DFT results

We ran BEEF-vdW on the (100) facet of Rh1 V1 in #65 (11.5 Å thick) (remark: doubtful: it includes the strain energy of another functional's geometry) and found that its surface energy is 2.80 J/m².